Simulation summary

Task: estimate the DD-PBE0 on HSE06 geometries result for the Ga_Si-Hᵢ complex in 4H-SiC (space group P6₃mc, no. 186) (4H polytype, charge -1, spin 1/2, on the quasi-cubic site of Si, about Cs symmetry, nucleus: Si with 4 C at 1.87 to 1.91 Å and 1 H at 1.95 Å, 1.95 Å from the atom with the most spin, mean of 2 alike) (remark: this charge is never the stable one; the isotropic part lacks core polarization).
Answer: isotropic ²⁹Si hyperfine coupling a -32.0 MHz and axial ²⁹Si hyperfine coupling b (A∥ = a + 2b) 0.44 MHz

Q: What does r2SCAN give for the Ga_Mg-Ga_Mg complex in B1 MgO (q = 0) (remark: such values missed their lab check, which had only other elements)?
A: The initial-state Mg 2p binding-energy shift from the perfect crystal (mean over 3 atoms 3.9 Å from the defect's centre) is 0.02 eV, the initial-state Mg 2p binding-energy shift from the perfect crystal (one atom 4.4 Å from the defect's centre) is 0.02 eV and the initial-state Mg 2p binding-energy shift from the perfect crystal (mean over 2 atoms 4.5 Å from the defect's centre) is -0.33 eV.